| compound | system | functional | remark | onset of the O K-edge absorption (where the cross-section reaches 0.25 Mb) [eV] | centroid of the O K-edge absorption (over 528 to 548 eV) [eV] | peak energy of the O K-edge absorption (1st of 2 peaks) [eV] | peak energy of the O K-edge absorption (2nd of 2 peaks) [eV] |
|---|---|---|---|---|---|---|---|
| reduced-density amorphous InGaZnO4 (ρ = 4.75 g cm⁻³) | O atom (neighbours In at 2.11 Å (which has 5 O), In at 2.14 Å (6 O), In at 2.17 Å (5 O), In at 2.23 Å (5 O)), defect-free, quenched sample 3, rearranged to a lower form, 1 eV broadening, energy scale calibrated to ZnO's measured peak | r²SCAN with a full core hole | such values missed their lab check; a learned potential made the glass | 531.57 | 538.48 | 533.0 | 539.2 |